DFT results

r2SCAN on r2SCAN+rVV10 geometries run on 2H-WS2:V (P63/mmc, 12.5% W-site substitution, [V] = 2.3×10²¹ cm⁻³), bulk layered host at its undoped r2SCAN+rVV10 lattice constants, regularly spaced neutral dopants, without spin-orbit effects (remark: not checked against measurements) finished: Fermi level position below the VBM in a rigid-band model of the undoped host with the same number of holes = 0.729 eV, Fermi-level density of states N(EF) for the same number of holes in rigid host bands = 9.6e+21 per eV per cm³
harmonic transition-state theory on rev-vdW-DF2 run on the reaction CN* → C* + N* on Ru/Si-terminated CsCl-type RuSi(110) (remark: this method missed its lab check on barriers) finished: log10 of the forward rate coefficient in s⁻¹ at 200 °C = -10.9, log10 of the forward rate coefficient in s⁻¹ at 300 °C = -6.9, log10 of the forward rate coefficient in s⁻¹ at 400 °C = -4.2, common logarithm of the rate constant of the back reaction in s⁻¹ per site, at 300 °C and unit coverages = -3.1
transition-state theory on HSE06-D3(BJ)//r2SCAN+rVV10 run on GaAs(110) clean surface, reaction AsH3(g) → AsH2* + H* (dissociative adsorption; AsH2 goes to the Ga atom and H to the As atom) at two top atoms that surface each other across a trough (bare Ga and bare As), slab model with a 1.35 nm² lateral cell (remark: r2SCAN+rVV10 missed its lab check on barriers) finished: log10 of the gas-surface reaction rate in s⁻¹ per free site at a reactant gas pressure of 1 Torr and 550 °C = 4.6, log10 of the gas-surface reaction rate in s⁻¹ per free site at a reactant gas pressure of 1 Torr and 700 °C = 4.3, lg(k/s⁻¹), adsorbed state → TS, at 400 °C = 9.4, lg(k/s⁻¹), adsorbed state → TS, at 550 °C = 9.9, lg(k/s⁻¹), adsorbed state → TS, at 700 °C = 10.3
r2SCAN+rVV10 run on tetragonal (P42/nmc) Hf0.5Zr0.5O2 with Y on 6.25% of the cation sites and compensating vacancies on 1.56% of the O sites, clamped to the polar phase's (001) plane at 0% biaxial strain, in its own lowest orientation, one quasi-random Hf15Zr15Y2O63 cell (remark: the tetragonal cell is distorted, and is tetragonal only on average) finished: density = 8.015 g cm⁻³, effective IR-active phonon frequency = 216 cm⁻¹
r2SCAN+rVV10 run on (0001)-oriented wurtzite AlN between shorted (110)-oriented molybdenum electrodes, 8 cation planes thick, bcc Mo strained to fit the film, abrupt single-domain model, planes counted from the interface that the polarization points away from (remark: not checked against measurements) finished: layer-averaged cation Bader charge (cation layer 1) = 2.38 e, layer-averaged cation Bader charge (cation layer 2) = 2.40 e, layer-averaged cation Bader charge (cation layer 3) = 2.40 e, layer-averaged cation Bader charge (cation layer 4) = 2.40 e, layer-averaged cation Bader charge (cation layer 5) = 2.40 e, layer-averaged cation Bader charge (cation layer 6) = 2.40 e
rev-vdW-DF2 run on interstitial S atom beneath the Ir(111) surface, 1.7 S atoms/nm², lowest-energy site 2.15–4.3 Å below the surface (remark: a host atom moved far off its site) finished: S z-coordinate relative to the top atoms of the clean slab (positive towards vacuum) = -2.67 Å, closest sulfur–iridium contact distance = 2.18 Å, Bader net atomic charge Q(S) = -0.15 e
r2SCAN-D4//ωB97X-D3(BJ) run on the gas-phase dissociative electron attachment e⁻ + ScCl2(NEtMe) → ScCl(NEtMe) + Cl⁻ (remark: not checked against measurements) finished: 0 K thermochemical threshold energy = 1.75 eV
scalar-relativistic ωB97M-V run on isolated neutral N–Os atom pair, lowest potential curve found, separated-atom asymptote set to zero (remark: not checked against measurements) finished: interaction energy at a separation of 0.2 Å = 8347.3 eV, interaction energy at a separation of 0.25 Å = 5118.8 eV, interaction energy at a separation of 0.3 Å = 3333.9 eV, interaction energy at a separation of 0.35 Å = 2233.5 eV, interaction energy at a separation of 0.4 Å = 1539.8 eV, interaction energy at a separation of 0.45 Å = 1093.6 eV